Simulation summary

Rb2Se5 (C2/m) was studied in PBEsol, where its average electron effective mass equals 0.38 m_0.